Relaxed structures from a DFT study of interstitial Cu at the Al core of the perfect 60° dislocation in AlAs (F-43m)

They can include metastable forms and reference structures, such as a clean host or a free molecule. Learned potentials proposed many of the starting structures, and made any amorphous part.

The defect in the dipole's cell (Al288As288Cu, charge -2, net moment 1 μB), relaxed in r2SCAN:
577
Lattice="18.933 -19.7561 -0.9002 22.6942 19.7561 0.4501 0 0 16.0645" pbc="T T T"
As 24.827 -0.435 -0.235
As 23.006 -3.708 -0.014
Al 18.323 -2.869 -0.027
Al 25.317 -2.867 -0.014
As 20.871 -6.988 0.147
Al 23.18 -6.168 0.119
As 16.081 -3.743 0.068
As 30.256 -3.511 0.116
As 20.677 -16.871 0.205
Al 23.044 -16.04 0.203
As 23.201 -13.572 0.229
Al 25.558 -12.782 0.24
As 25.6 -10.297 0.213
Al 27.939 -9.464 0.247
Al 20.937 -9.448 0.213
As 27.919 -6.965 0.175
Al 16.256 -6.187 0.218
Al 30.242 -6.042 0.226
Al 16.187 -16.01 0.267
As 16.308 -13.562 0.328
Al 18.606 -12.731 0.264
As 18.634 -10.276 0.264
Al 14.056 -9.49 0.39
As 13.999 -7.061 0.397
Al 11.617 -3.011 0.425
Al 32.794 -2.667 0.414
As 11.116 -0.63 0.353
Al 31.2 -0.301 0.365
As 11.77 -10.309 0.52
Al 9.451 -6.38 0.626
As 40.519 -0.435 0.583
As 33.869 -0.323 0.551
Al 36.172 0.549 0.596
As 7.132 -7.066 0.734
As 9.443 -3.994 0.753
As 36.583 2.95 0.783
Al 5.158 -2.842 0.887
Al 34.468 7.031 0.911
Al 1.245 0.448 1.041
Al 32.134 3.914 0.993
As 32.155 6.326 1.027
As 5.747 -0.427 1.079
Al 8.186 0.342 1.079
As 8.857 2.76 1.131
Al 29.836 10.273 1.113
As 11.331 6.015 1.231
Al 27.59 7.055 1.174
As 13.667 9.46 1.24
As 27.537 9.489 1.203
As 29.908 3.047 1.256
Al 11.361 3.468 1.25
As 25.332 6.166 1.317
Al 13.662 6.942 1.3
As 20.677 9.454 1.334
Al 16.013 10.29 1.305
Al 22.988 10.29 1.309
As 16.075 12.775 1.294
As 23.038 12.753 1.331
Al 18.435 13.581 1.341
Al 25.346 13.61 1.292
As 16.252 2.851 1.433
Al 25.499 3.709 1.396
As 18.411 6.161 1.375
Al 20.725 6.988 1.372
As 18.647 16.046 1.389
As 25.529 16.066 1.37
Al 21.026 16.893 1.405
As 14.412 -0.519 1.528
As 23.231 2.86 1.484
Al 18.565 3.692 1.467
Al 16.658 0.397 1.635
As 21.343 -0.436 1.723
Al 23.613 0.416 1.717
As 28.234 -0.402 1.778
As 19.506 -3.711 2.004
As 26.583 -3.671 2.044
Al 21.788 -2.874 1.965
As 24.38 -6.985 2.144
Al 19.693 -6.166 2.148
Al 14.91 -2.909 2.057
Al 28.927 -2.779 2.081
Al 19.569 -16.031 2.225
Al 22.055 -12.74 2.24
As 22.099 -10.274 2.224
Al 24.427 -9.458 2.213
As 17.412 -7.01 2.227
Al 26.706 -6.142 2.165
As 17.248 -16.892 2.261
As 19.731 -13.57 2.265
As 29.117 -10.326 2.273
Al 17.481 -9.46 2.278
As 31.46 -6.89 2.263
Al 15.18 -12.745 2.351
As 15.195 -10.303 2.384
Al 12.854 -6.262 2.422
Al 33.838 -6.106 2.38
As 12.732 -3.843 2.415
As 34.004 -3.624 2.39
Al 10.622 -9.532 2.548
Al 36.447 -2.838 2.483
Al 30.187 0.895 2.477
As 10.596 -7.128 2.61
As 37.129 -0.434 2.592
Al 39.468 0.427 2.607
Al 32.789 0.613 2.589
Al 6.044 -6.22 2.766
Al 8.439 -3.105 2.799
Al 35.495 3.771 2.818
As 6.126 -3.783 2.872
As 33.205 3.015 2.945
As 35.58 6.204 2.897
Al 31.011 7.111 3.049
As 9.012 -0.731 3.102
As 2.308 -0.409 3.052
Al 4.684 0.442 3.087
As 5.249 2.873 3.111
Al 7.68 3.63 3.137
As 30.99 9.523 3.105
Al 28.781 3.975 3.207
As 7.787 6.122 3.155
As 28.705 6.378 3.205
Al 10.161 6.907 3.222
Al 12.501 10.343 3.23
Al 26.413 10.304 3.233
As 12.667 2.738 3.291
As 14.885 6.137 3.33
Al 24.187 7 3.327
As 17.189 9.457 3.322
As 24.125 9.456 3.308
Al 19.521 10.28 3.342
As 19.582 12.749 3.349
As 26.435 12.748 3.282
Al 21.914 13.585 3.348
Al 13.131 0.272 3.437
As 26.631 2.88 3.414
Al 14.995 3.65 3.403
As 21.895 6.162 3.384
Al 17.218 6.978 3.371
As 22.122 16.046 3.407
Al 24.463 16.918 3.393
As 19.773 2.866 3.499
Al 22.063 3.701 3.477
As 17.881 -0.433 3.689
Al 20.154 0.417 3.699
Al 27.024 0.433 3.736
As 24.772 -0.434 3.771
As 23.004 -3.708 4.004
Al 18.324 -2.867 3.991
Al 25.313 -2.859 4.01
Al 23.177 -6.168 4.138
As 16.083 -3.741 4.085
As 30.355 -3.412 4.15
As 20.68 -16.87 4.227
Al 23.048 -16.036 4.223
As 23.208 -13.565 4.247
As 25.617 -10.276 4.23
Al 20.931 -9.453 4.229
As 20.869 -6.992 4.165
As 27.964 -6.914 4.192
Al 16.258 -6.185 4.235
Al 30.302 -5.969 4.246
Al 16.138 -16.05 4.276
As 16.289 -13.594 4.343
Al 25.566 -12.768 4.257
Al 18.59 -12.747 4.278
As 18.626 -10.288 4.28
Al 27.96 -9.431 4.263
Al 14.061 -9.485 4.407
As 14.002 -7.057 4.413
Al 11.617 -3.008 4.442
Al 32.923 -2.756 4.418
As 11.115 -0.627 4.369
As 11.776 -10.297 4.534
Al 9.452 -6.375 4.644
As 33.718 -0.402 4.589
As 40.506 -0.433 4.624
Al 36.054 0.419 4.602
As 7.132 -7.059 4.754
As 9.443 -3.99 4.771
As 36.534 2.854 4.791
Al 5.159 -2.843 4.904
Al 34.477 7.046 4.922
Al 32.145 3.946 4.985
As 32.167 6.353 5.025
As 5.749 -0.428 5.098
Al 8.189 0.341 5.096
Al 1.238 0.448 5.069
As 8.859 2.76 5.149
Al 29.837 10.282 5.137
Al 30.341 0.86 5.186
As 29.864 3.248 5.218
As 11.332 6.016 5.248
Al 27.571 7.1 5.244
As 27.53 9.522 5.246
Al 11.362 3.469 5.267
As 25.325 6.181 5.34
Al 13.664 6.944 5.317
As 13.669 9.463 5.256
Al 16.014 10.298 5.318
Al 22.992 10.288 5.326
As 16.069 12.788 5.302
As 23.04 12.75 5.347
Al 25.349 13.603 5.309
As 16.255 2.852 5.45
Al 25.48 3.726 5.404
As 18.414 6.162 5.392
Al 20.729 6.988 5.388
As 20.68 9.454 5.351
Al 18.432 13.588 5.354
As 18.634 16.056 5.398
As 25.53 16.061 5.386
Al 21.019 16.894 5.421
As 14.413 -0.519 5.545
As 23.223 2.864 5.506
Al 18.569 3.693 5.486
Al 16.658 0.398 5.652
As 21.35 -0.432 5.751
As 28.283 -0.322 5.762
Al 23.62 0.422 5.753
As 19.509 -3.709 6.022
Al 21.791 -2.871 5.984
As 26.615 -3.641 6.052
Al 14.909 -2.909 6.074
Al 28.952 -2.704 6.077
Al 19.554 -16.033 6.238
As 22.103 -10.269 6.238
Al 24.433 -9.447 6.228
As 17.414 -7.01 6.243
As 24.395 -6.971 6.158
Al 19.695 -6.164 6.165
Al 26.723 -6.117 6.178
As 17.226 -16.897 6.272
As 19.725 -13.571 6.279
Al 22.053 -12.737 6.254
As 29.121 -10.317 6.288
Al 17.482 -9.461 6.294
As 31.472 -6.878 6.283
Al 15.179 -12.746 6.364
As 15.197 -10.304 6.399
Al 12.854 -6.263 6.438
Al 33.854 -6.122 6.416
As 12.732 -3.844 6.431
As 34.023 -3.648 6.458
Al 36.457 -2.855 6.52
Al 32.539 0.677 6.507
Al 10.621 -9.535 6.564
As 10.595 -7.13 6.626
As 37.052 -0.438 6.637
Al 39.415 0.425 6.635
Al 6.044 -6.217 6.786
Al 8.439 -3.103 6.816
Al 35.485 3.768 6.811
As 6.126 -3.781 6.89
As 33.207 3.025 6.93
As 35.583 6.202 6.903
As 9.014 -0.731 7.119
As 2.309 -0.412 7.072
Al 4.685 0.441 7.104
As 5.251 2.874 7.129
Al 31.02 7.096 7.065
As 30.991 9.511 7.122
Al 7.682 3.633 7.154
Al 28.767 3.932 7.249
As 7.79 6.126 7.171
As 28.719 6.346 7.244
Al 10.162 6.913 7.236
Al 12.505 10.35 7.244
As 12.668 2.738 7.307
As 14.887 6.139 7.346
As 17.188 9.462 7.337
As 24.123 9.458 7.332
Al 26.409 10.315 7.275
As 26.433 12.756 7.31
As 26.601 2.919 7.44
Al 14.996 3.651 7.419
As 21.893 6.164 7.406
Al 17.218 6.981 7.386
Al 24.184 7.002 7.356
Al 19.521 10.282 7.357
As 19.58 12.752 7.362
Al 21.915 13.584 7.363
As 22.12 16.045 7.422
Al 24.462 16.915 7.408
Al 13.132 0.272 7.454
As 19.777 2.868 7.52
Al 22.067 3.705 7.504
As 17.881 -0.433 7.707
Al 20.154 0.418 7.721
Al 27.102 0.514 7.728
As 24.853 -0.411 7.788
As 23.022 -3.694 8.018
Al 18.323 -2.867 8.007
Al 25.336 -2.846 8.022
As 16.082 -3.742 8.101
As 20.67 -16.871 8.239
Al 23.042 -16.035 8.237
As 25.618 -10.274 8.245
Al 20.935 -9.448 8.244
As 20.878 -6.985 8.179
As 27.966 -6.91 8.207
Al 23.188 -6.157 8.151
As 30.34 -3.408 8.162
Al 16.125 -16.054 8.288
As 23.205 -13.565 8.261
Al 25.565 -12.766 8.272
Al 18.587 -12.747 8.293
As 18.63 -10.286 8.296
Al 27.961 -9.427 8.278
Al 16.256 -6.186 8.25
Al 30.302 -5.964 8.261
As 16.285 -13.595 8.357
Al 14.058 -9.49 8.421
As 14 -7.061 8.428
Al 32.877 -2.726 8.446
As 11.116 -0.628 8.385
As 11.774 -10.308 8.548
Al 11.617 -3.009 8.458
As 40.49 -0.435 8.633
As 33.499 -0.314 8.569
Al 35.912 0.44 8.614
Al 9.451 -6.377 8.659
As 7.133 -7.064 8.77
As 9.444 -3.992 8.787
As 36.516 2.855 8.796
Al 5.158 -2.843 8.922
Al 34.476 7.032 8.932
Al 32.181 3.915 8.979
As 32.166 6.327 9.043
As 5.753 -0.429 9.114
Al 8.191 0.341 9.112
Al 1.228 0.448 9.081
As 8.86 2.761 9.164
As 29.913 3.148 9.212
Al 29.838 10.277 9.153
Al 11.363 3.47 9.283
As 11.333 6.018 9.262
Al 13.664 6.946 9.331
Al 27.589 7.071 9.282
As 13.67 9.465 9.271
As 27.537 9.501 9.272
Al 16.016 10.292 9.34
Al 22.988 10.29 9.346
As 16.078 12.778 9.334
Al 25.345 13.607 9.333
As 18.411 6.164 9.409
As 25.33 6.184 9.367
Al 20.726 6.99 9.408
As 20.676 9.456 9.369
As 23.037 12.752 9.366
Al 18.439 13.581 9.377
As 18.643 16.045 9.43
As 25.528 16.063 9.405
Al 21.022 16.889 9.441
As 16.254 2.851 9.466
As 23.234 2.864 9.531
Al 18.567 3.695 9.503
Al 25.491 3.733 9.464
As 14.413 -0.52 9.561
Al 16.658 0.397 9.669
As 21.371 -0.427 9.76
As 28.261 -0.351 9.812
Al 23.649 0.424 9.762
As 19.511 -3.706 10.034
Al 21.794 -2.868 9.996
As 26.619 -3.642 10.072
Al 14.909 -2.91 10.089
Al 28.97 -2.737 10.122
Al 30.233 0.951 10.133
Al 24.433 -9.447 10.244
As 24.396 -6.97 10.174
Al 19.697 -6.161 10.178
Al 26.725 -6.119 10.194
As 17.217 -16.896 10.285
Al 19.548 -16.033 10.251
As 19.724 -13.571 10.293
Al 22.052 -12.737 10.269
As 22.103 -10.269 10.254
As 29.121 -10.317 10.302
Al 17.484 -9.457 10.308
As 17.416 -7.007 10.257
As 31.47 -6.876 10.298
Al 15.185 -12.739 10.38
As 15.199 -10.299 10.414
Al 33.85 -6.107 10.432
As 12.732 -3.846 10.447
Al 12.853 -6.266 10.453
As 34.011 -3.624 10.471
Al 36.449 -2.849 10.539
Al 10.621 -9.54 10.578
As 10.595 -7.134 10.641
As 37.003 -0.422 10.62
Al 39.388 0.428 10.633
Al 32.66 0.696 10.689
Al 6.044 -6.222 10.802
Al 8.439 -3.106 10.832
Al 35.519 3.784 10.829
As 6.127 -3.785 10.906
As 35.59 6.214 10.921
As 33.243 3.06 10.961
As 9.013 -0.734 11.135
As 2.312 -0.409 11.078
Al 4.687 0.443 11.116
As 5.25 2.875 11.141
Al 31.024 7.09 11.08
As 30.991 9.504 11.136
Al 7.681 3.633 11.167
As 7.789 6.126 11.185
As 12.666 2.736 11.322
Al 28.875 3.841 11.336
As 28.748 6.272 11.266
Al 10.162 6.913 11.251
As 24.122 9.459 11.349
Al 26.412 10.306 11.292
Al 12.505 10.351 11.259
As 26.434 12.749 11.326
Al 14.994 3.65 11.434
As 14.885 6.137 11.36
As 21.893 6.162 11.422
Al 17.216 6.979 11.404
Al 24.183 7.004 11.378
As 17.186 9.459 11.359
Al 19.519 10.281 11.376
As 19.58 12.75 11.387
Al 21.913 13.584 11.382
As 22.12 16.044 11.443
Al 24.461 16.919 11.425
Al 13.129 0.27 11.469
As 19.774 2.866 11.534
As 26.655 2.897 11.467
Al 22.064 3.702 11.521
As 17.886 -0.433 11.719
Al 20.162 0.417 11.73
As 24.843 -0.422 11.813
Al 27.102 0.472 11.835
As 23.011 -3.701 12.03
Al 18.325 -2.867 12.021
Al 25.323 -2.858 12.041
As 16.083 -3.741 12.116
As 20.673 -16.869 12.249
Al 23.043 -16.035 12.249
As 20.873 -6.988 12.193
As 27.961 -6.92 12.224
Al 23.181 -6.163 12.166
As 30.334 -3.426 12.201
Al 16.139 -16.047 12.311
As 23.205 -13.566 12.275
Al 25.564 -12.769 12.287
Al 18.591 -12.744 12.31
As 18.629 -10.285 12.311
As 25.616 -10.278 12.26
Al 20.934 -9.45 12.259
Al 27.959 -9.435 12.294
Al 16.257 -6.186 12.266
Al 30.297 -5.977 12.283
As 16.29 -13.589 12.375
Al 14.057 -9.488 12.436
As 14 -7.059 12.444
As 11.116 -0.631 12.402
Al 11.617 -3.013 12.474
Al 32.868 -2.749 12.485
As 11.772 -10.308 12.564
As 40.497 -0.432 12.621
Al 9.451 -6.383 12.676
As 33.596 -0.354 12.663
Al 35.985 0.446 12.664
As 7.133 -7.072 12.787
As 9.443 -3.996 12.803
As 36.529 2.87 12.826
Al 5.16 -2.842 12.936
Al 32.148 3.913 12.996
Al 34.474 7.032 12.95
As 5.752 -0.428 13.127
Al 8.19 0.341 13.127
Al 1.232 0.45 13.084
As 32.163 6.325 13.061
As 8.859 2.76 13.179
As 30.031 2.818 13.221
Al 29.838 10.266 13.169
Al 11.361 3.469 13.298
As 11.332 6.015 13.277
Al 13.663 6.943 13.346
Al 27.606 7.04 13.287
As 13.668 9.462 13.285
As 27.542 9.476 13.281
Al 25.344 13.612 13.343
As 18.41 6.16 13.424
As 25.335 6.174 13.378
Al 20.723 6.988 13.422
As 20.676 9.453 13.384
Al 16.011 10.299 13.356
Al 22.986 10.29 13.361
As 16.068 12.789 13.354
As 23.038 12.752 13.381
Al 18.431 13.589 13.394
As 25.53 16.067 13.418
As 16.251 2.849 13.481
As 23.235 2.858 13.54
Al 18.564 3.691 13.517
Al 25.496 3.719 13.46
As 18.632 16.056 13.451
Al 21.017 16.893 13.457
As 14.412 -0.522 13.575
Al 16.657 0.396 13.681
As 21.361 -0.431 13.776
As 28.359 -0.349 13.838
Al 23.637 0.415 13.78
Al 21.793 -2.872 14.013
As 19.51 -3.706 14.051
As 26.581 -3.677 14.079
Al 14.908 -2.912 14.105
Al 28.902 -2.733 14.124
As 24.378 -6.988 14.188
Al 19.698 -6.161 14.195
Al 26.703 -6.144 14.207
As 17.239 -16.891 14.303
Al 19.563 -16.031 14.267
As 19.728 -13.57 14.31
Al 22.053 -12.741 14.285
As 22.097 -10.275 14.269
As 29.117 -10.327 14.319
Al 17.488 -9.451 14.324
Al 24.425 -9.46 14.259
As 17.416 -7.003 14.274
As 31.462 -6.895 14.316
Al 15.198 -12.723 14.397
As 15.204 -10.286 14.43
Cu 30.39 0.689 14.363
Al 12.85 -6.27 14.469
Al 33.835 -6.105 14.458
As 12.731 -3.85 14.463
As 33.988 -3.622 14.512
Al 10.616 -9.55 14.595
Al 36.438 -2.841 14.567
As 37.101 -0.431 14.635
Al 39.45 0.429 14.643
As 10.592 -7.142 14.658
Al 32.781 0.816 14.663
Al 6.044 -6.219 14.814
Al 8.439 -3.105 14.847
As 6.127 -3.783 14.921
Al 35.544 3.826 14.854
As 35.602 6.247 14.942
As 33.256 3.157 15
As 2.309 -0.407 15.089
Al 4.684 0.443 15.129
Al 31.013 7.067 15.096
As 9.012 -0.732 15.151
As 5.248 2.874 15.156
Al 7.68 3.63 15.183
Al 28.883 3.726 15.214
As 7.787 6.121 15.201
As 30.986 9.486 15.154
As 12.665 2.736 15.338
As 28.757 6.187 15.252
Al 10.16 6.907 15.267
Al 12.502 10.339 15.275
Al 26.408 10.314 15.287
As 26.433 12.755 15.334
As 14.883 6.137 15.377
As 21.89 6.161 15.434
Al 17.215 6.978 15.418
Al 24.182 6.998 15.383
As 17.186 9.457 15.37
As 24.122 9.456 15.36
Al 19.518 10.28 15.39
As 19.581 12.749 15.397
Al 21.913 13.586 15.396
Al 24.463 16.92 15.439
Al 13.13 0.271 15.485
As 19.772 2.865 15.548
As 26.64 2.868 15.46
Al 14.993 3.65 15.451
Al 22.063 3.701 15.529
As 22.123 16.046 15.453
As 17.877 -0.435 15.734
Al 20.15 0.415 15.742
Al 27.091 0.44 15.742
